DFT results

Fr₂MgF₄ in I4/mmm by r²SCAN → electron density-of-states effective mass 0.38 m_e, conduction band effective density of states Nc at room temperature 5.8e+18 per cm³, E_CB2 − E_CB1 0.99 eV, hole mass 2.9 m_e, hole density-of-states effective mass 9.8 m_e, effective DOS Nv (T = 300 K) 7.7e+20 per cm³
CeMgZn2 in Fm-3m by r²SCAN → saturation magnetization 0.13 T, spin polarization ratio at the Fermi level 40 %
Cs2TaI4Br2 in C2/m by r²SCAN+rVV10 → average net Bader charge per Cs atom 0.83 e, average net Bader charge per Ta atom 1.86 e, average net Bader charge per I atom -0.58 e, average net Bader charge per Br atom -0.60 e
NbNi₁₅Ge₄ in P4/mmm by r²SCAN → reflectivity for light of wavelength 450 nm 57 %, reflectivity for light of wavelength 550 nm 63 %, reflectivity for light of wavelength 633 nm 67 %, reflectivity for light of wavelength 650 nm 68 %
monoclinic HfO₂ in P2₁/c by r²SCAN → zz component of the Hf electric-field-gradient tensor in its principal axis system 12.5 ×10²¹ V/m², EFG asymmetry (Hf) 0.12, modulus of the hafnium nuclear quadrupole coupling e²Qq/h 1015 MHz, highest nuclear quadrupole resonance frequency of hafnium 217 MHz
Sc₄SiC₂S in P6̄m2 by r²SCAN → reflectivity for light of wavelength 450 nm 37 %, reflectivity for light of wavelength 550 nm 46 %, reflectivity for light of wavelength 633 nm 46 %, reflectivity for light of wavelength 650 nm 46 %
La2CoP in Amm2 by r²SCAN → plasma frequency ωp 2.32 eV, vF,rms 3.33 ×10⁵ m/s, interconnect figure of merit ρλ 33.3 ×10⁻¹⁶ Ω m², lowest Drude plasma frequency 1.35 eV, Drude plasma energy (maximum over directions) 2.77 eV, resistivity–mean free path product along the best axis 24.3 ×10⁻¹⁶ Ω m²
Sr3Cu4Si4 in Immm by r²SCAN → λ_dip (reflectance) 420 nm, minimum reflectance of the dip 33 %
Cs₂LiCl₃ in Cmcm by HSE06 → calculated energy band gap 6.63 eV
Sc₆Pd₇Al₁₆ in Fm3̄m by r²SCAN → local magnetic moment on Sc 0.28 Bohr magnetons
Na3MnPu2Se6 in C2/m by r²SCAN+rVV10 → Mn 3d electron count per atom (filled states) 5.3, Mn 3d-band center vs. EF (occupied states) -3.34 eV, Pu 6d electron count per atom (filled states) 2.2, Pu 5f electron count per atom (filled states) 5.2, Pu 5f-band center vs. EF (occupied states) -1.40 eV, Se 4p electron count per atom (filled states) 4.7
Y₂AsSe in P4/mmm by r²SCAN → average net Bader charge per Y atom 1.77 e, average net Bader charge per As atom -1.95 e, average net Bader charge per Se atom -1.59 e